When the reaction O-SiMe3* + SiCl4 → O-SiCl3* + SiMe3Cl (inhibitor's displacement; following O-H* + SiMe3(NMe2) → O-SiMe3* + HNMe2; the grafted Si is bonded to one O of the surface) on α-cristobalite SiO2(101) with 4.9 single silanols per nm² (1.63 nm² cell) is calculated with r2SCAN+rVV10, the Si-O distance at the transition state (a bond that the reaction forms) is 1.72 Å, the Si-Cl distance at the transition state (a bond that the reaction forms) is 2.94 Å, the Si-O distance at the transition state (a bond that the reaction breaks) is 2.35 Å, the Si-Cl distance at the transition state (a bond that the reaction breaks) is 2.24 Å and the lower bound on the transition state's imaginary frequency is 129 cm-1.
We ran ωB97X-D3(BJ) on the first-order saddle point along the gas-phase abstraction path from AlH(CH$_3$)$_2$ + OH to Al(CH$_3$)$_2$ + H$_2$O (doublet pathway) and found that its magnitude of the imaginary frequency is 1134 cm-1, its Al-O distance (additional bond between the two reactants) is 1.90 Å, its Al-O Mayer bond order (additional bond between the two reactants) is 0.56, its total Hirshfeld charge on the first reactant's atoms is 0.07 e and its net spin population on the first reactant's atoms is 0.73.
When the gas-phase reaction BH2(NiPr2) → BH + HNiPr2 is calculated with PBE0-D3(BJ), the magnitude of the transition state's imaginary frequency is 1369 cm-1, the B-H distance in the transition state (breaking bond) is 1.470 Å, the B-N distance in the transition state (breaking bond) is 1.496 Å and the N-H distance in the transition state (forming bond) is 1.177 Å.
We ran ωB97M-V/C-PCM//B3LYP-D4 on the aqueous cleavage of the Si-O bond of Si(OSi(OH)3)(OH)2-OSi(OH)3 (a cluster model of SiO2) by HF with H3O⁺ (3 additional explicit water molecules, 1 M preassociated etchant, associative pathway) (remark: this method missed its lab check; in ωB97M-V/SMD it lies below a neighboring minimum, so is no barrier from that side) and found that its Gibbs energy of the second transition state relative to the separated reactants (H transfer, 25 °C) is 41.3 kJ/mol and its Gibbs energy of the third transition state relative to the separated reactants (H transfer, 25 °C) is 39.1 kJ/mol.
When AlCl3 adsorbed on a full inhibitor layer of (dimethylamino)trimethylsilane (bound by SiMe3(NMe2) → SiC5H14N* + ½ H2; 1.9 per nm²), less one molecule per cell, on clean (0001) surface of ruthenium (1.57 nm² supercell, gas pressure 10 Pa) is calculated with transition-state theory on optB88-vdW//r2SCAN+rVV10 (remark: not checked against measurements; with estimated vibrations), the log10 of the equilibrium fractional coverage by the intact molecule, ignoring reactions (250 °C) is 0.0.
When gaseous MoHCl3 (name: trichlorohydridomolybdenum) is calculated with binary-encounter-Bethe (BEB) theory on Hartree-Fock orbitals with an ωB97M-V threshold (remark: not checked against measurements; Hartree-Fock's electronic state may differ from DFT's), the electron-impact ionization rate coefficient (Maxwellian electrons, kT = 2 eV) is 2.7e-16 m³/s, the electron-impact ionization rate coefficient (Maxwellian electrons, kT = 3 eV) is 2.3e-15 m³/s, the electron-impact ionization rate coefficient (Maxwellian electrons, kT = 5 eV) is 1.7e-14 m³/s and the electron-impact ionization rate coefficient (Maxwellian electrons, kT = 10 eV) is 9.2e-14 m³/s.
We ran DFT (LDA) on polar orthorhombic (Pca21) ZrO2 with Ti on 6.25% of the cation sites ((001) film at +2% biaxial strain, one quasi-random Zr30Ti2O64 cell, uniform polarization reversal through the tetragonal structure) (remark: not checked against measurements; the tetragonal structure is no minimum here, so the path may pass by others) and found that its energy of the reversed state relative to the start, with the dopants left in place is 3.0 meV per formula unit and its spontaneous polarization (half the charge switched along c) is 47.9 μC/cm².
We ran r2SCAN-D4//ωB97X-D3(BJ) on the gas-phase dissociative ionization e⁻ + GeH2(OH)2 → GeH2(OH) + OH⁺ + 2 e⁻ (remark: not checked against measurements) and found that its thermochemical threshold energy at 0 K is 17.26 eV.
When an O atom (neighbours Ga at 1.81 Å (which has 3 O), Zn at 1.99 Å (4 O), Zn at 2.11 Å (4 O), In at 2.30 Å (6 O); 3.06 Å from the defect) at an O vacancy (charge +1; the missing O was bonded to 1 In and 2 Ga; nearest metals Ga at 1.8 Å, Ga at 1.8 Å, In at 2.3 Å, Zn at 3.1 Å and Ga at 3.4 Å) in amorphous indium gallium zinc oxide with an atomic ratio of In:Ga:Zn = 1:1:2 is calculated with DFT-r2SCAN (remark: a learned potential made the glass; this form is never the stable one in HSE06), the net s spin on the atom (in its PAW sphere) is 0.003 electrons and the net p spin on the atom (in its PAW sphere) is 0.045 electrons.
We ran transition-state theory on rev-vdW-DF2//r2SCAN+rVV10 on MoCl5 adsorbed on a full inhibitor layer of (dimethylamino)trimethylsilane (bound by SiMe3(NMe2) + H* → SiC3H9* + C2H7N; 2.5 per nm²), less one molecule per cell, on amorphous Si$_2$N$_2$O slab bearing NH$_2$ (1.7 nm⁻²), OH (3.4 nm⁻²) and NH (3.4 nm⁻²) (surface cell area 1.18 nm²) (remark: not checked against measurements; one patch of a glass that a learned potential made; the slab has a lower form; with estimated vibrations) and found that its Arrhenius activation energy of molecular desorption (400 °C) is 0.47 eV, its log10 of the rate constant of molecular desorption in s⁻¹ (250 °C) is 12.0 and its log10 of the rate constant of molecular desorption in s⁻¹ (400 °C) is 13.1.
When the aqueous cleavage of the Si-Ge bond of Si(GeH3)3-GeH3 (a cluster model of SiGe) by HF (3 further explicit waters, etchant at 1 mol/L, associative path) is calculated with r2SCAN-D4/SMD//B3LYP-D4 (remark: this method missed its lab check), the Gibbs energy of the reactant complex relative to the separated reactants (25 °C) is 27.8 kJ/mol, the Gibbs energy of the first transition state relative to the separated reactants (Si-F forms and 2 H transfers, 25 °C) is 102.3 kJ/mol, the Gibbs energy of the first intermediate relative to the separated reactants (adduct, 25 °C) is 87.4 kJ/mol, the Gibbs energy of the second intermediate relative to the separated reactants (with the bond broken and a new group on the center, 25 °C) is 110.5 kJ/mol, the Gibbs energy of the third transition state relative to the separated reactants (2 H transfers, 25 °C) is 112.4 kJ/mol and the Gibbs energy of the product complex relative to the separated reactants (25 °C) is 1.0 kJ/mol.
When the gas-phase dissociation GeH2Et2 → GeH2Et + C2H5 is calculated with PBE0-D3(BJ)//ωB97X-D3(BJ) (remark: not checked against measurements), the bond dissociation energy at 0 K is 3.07 eV.
When the reactant-complex minimum on the gas-phase potential energy surface for MoO$_2$Br$_2$ + C$_6$H$_5$OH → MoO$_2$(OC$_6$H$_5$)Br + HBr (singlet; second reactant: a molecular model of a phenolic hydroxyl; surface modeled: an oxidised carbon mask, or a resist) is calculated with ωB97X-D3(BJ), the Mo-Br distance (bond that the reaction breaks) is 2.44 Å, the Mo-Br Mayer bond order (bond that the reaction breaks) is 0.94, the H-O distance (bond that the reaction breaks) is 0.97 Å, the H-O Mayer bond order (bond that the reaction breaks) is 0.93, the Mo-O distance (bond that the reaction forms) is 2.50 Å and the Mo-O Mayer bond order (bond that the reaction forms) is 0.16.
When V_O near the interface of orthorhombic Hf$_{0.5}$Zr$_{0.5}$O$_2$ with its (100) face on amorphous Al$_2$O$_3$ (0.0 Å into the amorphous Al2O3 from interface 1, total charge 0, reaction: among the atoms of the O vacancy + H2, a step that breaks Al-H and Al-H and forms Zr-H and Hf-H) is calculated with DFT-r2SCAN (remark: one path at one site in one model; a more direct path may be much lower; a higher saddle may be missing; more than one step, with one saddle converged; not checked against measurements), the energy of the transition state relative to the neutral site alone and H2 in the gas is -0.19 eV.
We ran CCSD(T)//ωB97X-D3(BJ) on the gas-phase ion-pair formation e⁻ + MoOCl(OEt) → MoOCl⁻ + OEt⁺ (rearranged) + e⁻ (remark: not checked against measurements; some of this molecule's thresholds have a large triples correction; a ground state's spin is unsure) and found that its thermochemical threshold energy at 0 K is 8.98 eV.
When the aqueous cleavage of the Si-H bond of Si(GeH3)2(SiH3)-H (a cluster model of SiGe) by F⁻ (3 further explicit waters, etchant at 1 mol/L, associative path) is calculated with ωB97M-V/SMD//B3LYP-D4 (remark: this method missed its lab check), the Gibbs energy barrier at 25 °C (largest rise from the reactants or any minimum reached first) is 130.0 kJ/mol, the log10 of the Eyring rate per bond in s⁻¹ (25 °C, 1 mol/L of etchant) is -10.0 and the log10 of the second-order Eyring rate constant per bond in L mol⁻¹ s⁻¹ (25 °C, dilute limit) is -10.0.